Simulation summary

r2SCAN run on trigonal SrRe2O8 (space group P-3, no. 147) finished: net magnetic moment μ = 0.00 μB per atom
r2SCAN+rVV10 run on trigonal PtPo2 (space group P-3m1, no. 164) finished: net magnetic moment μ = 0.00 μB per atom
r2SCAN run on rhombohedral GdReMnH7 (space group R3m, no. 160) finished: net magnetic moment μ = 0.00 μB per atom
PBEsol run on orthorhombic Sr2Hf(CN2)4 (space group Pmna, no. 53) finished: net magnetic moment μ = 0.00 μB per atom
r2SCAN run on rhombohedral Pr2MgAu5Hg2 (space group R-3m, no. 166) (remark: 4f moments left out) finished: net magnetic moment μ = 0.00 μB per atom
r2SCAN run on tetragonal Nb4TcTe4 (space group I4/m, no. 87) finished: net magnetic moment μ = 0.00 μB per atom
r2SCAN+rVV10 run on hexagonal NaZnP (space group P6_3/mmc, no. 194) finished: net magnetic moment μ = 0.00 μB per atom
r2SCAN run on NiGaSb (space group F-43m) finished: net magnetic moment μ = 0.00 μB per atom
r2SCAN run on tetragonal Na2Au (space group I4/mcm, no. 140) finished: net magnetic moment μ = 0.00 μB per atom
r2SCAN run on orthorhombic CaRhH3 (space group Cmcm, no. 63) finished: net magnetic moment μ = 0.00 μB per atom
r2SCAN+rVV10 run on orthorhombic SrB4O7 (space group Pmn2_1, no. 31) finished: net magnetic moment μ = 0.00 μB per atom
r2SCAN+rVV10 run on orthorhombic Li2Si5O11 (space group Aem2, no. 39) finished: net magnetic moment μ = 0.00 μB per atom
r2SCAN run on rhombohedral NaSnCl3 (space group R-3, no. 148) finished: net magnetic moment μ = 0.00 μB per atom
r2SCAN run on higher manganese silicide Mn4Si7 (remark: the magnetic order is undecided) finished: net magnetic moment μ = 0.00 μB per atom
r2SCAN run on monoclinic WB2O6 (space group C2/c, no. 15) finished: net magnetic moment μ = 0.00 μB per atom
r2SCAN run on trigonal Hf4B2N3 (space group P-3m1, no. 164) finished: net magnetic moment μ = 0.00 μB per atom
PBEsol run on rhombohedral Cs3Ag3Sb2 (space group R-3m, no. 166) finished: net magnetic moment μ = 0.00 μB per atom
PBEsol run on triclinic RbHTeO3 (space group P1, no. 1) finished: net magnetic moment μ = 0.00 μB per atom
r2SCAN run on cubic perovskite PbMoO3 (space group Pm-3m, no. 221) finished: net magnetic moment μ = 0.00 μB per atom
r2SCAN run on orthorhombic Li2CaSi (space group Pmmn, no. 59) finished: net magnetic moment μ = 0.00 μB per atom
r2SCAN+rVV10 run on orthorhombic K4S3Cl2 (space group Pmn2_1, no. 31) finished: net magnetic moment μ = 0.00 μB per atom
r2SCAN+rVV10 run on triclinic Ca(ClO2)2 (space group P-1, no. 2) finished: net magnetic moment μ = 0.00 μB per atom
r2SCAN run on Suzuki-type Li6MgBr8 (space group Fm-3m) finished: net magnetic moment μ = 0.00 μB per atom
HSE06 run on monoclinic CdP4 (space group P2_1/c, no. 14) finished: net magnetic moment μ = 0.00 μB per atom